{"formula": "gas-phase abstraction channel Cu(iPr-amd) + O → Cu(CH3CH(CH3)NC(CH2)NCH(CH3)CH3) + OH", "case": "iPr-amd: N,N'-diisopropylacetamidinate", "xc": "ωB97X-D3(BJ)", "reaction entropy change ΔS at 298 K and a pressure of 1 bar [J/(mol K)]": 23.1, "change in zero-point energy on reaction [kJ/mol]": -14.2}
{"formula": "vapor-phase SiCl2 insertion into a bond of MoI4 producing Mo(SiCl2I)I3", "xc": "ωB97X-D3(BJ)", "remark": "the bond is only partly broken in the product", "reaction entropy change ΔS at 298 K and a pressure of 1 bar [J/(mol K)]": -162.3, "change in zero-point energy on reaction [kJ/mol]": 5.4}
{"formula": "the gas-phase abstraction Ti(N(CH3)2)2Cl2 + SiH3 → Ti(N(CH3)2)2Cl + SiH3Cl", "xc": "ωB97X-D3(BJ)", "reaction entropy change ΔS at 298 K and a pressure of 1 bar [J/(mol K)]": 9.2, "change in zero-point energy on reaction [kJ/mol]": 6.6}
{"formula": "gas-phase ligand exchange Sc(Me-amd)Cp2 + AlH3 → ScHCp2 + AlH2(Me-amd)", "case": "Me-amd: N,N'-dimethylacetamidinate", "xc": "ωB97X-D3(BJ)", "reaction entropy change ΔS at 298 K and a pressure of 1 bar [J/(mol K)]": 20.3, "change in zero-point energy on reaction [kJ/mol]": 4.5}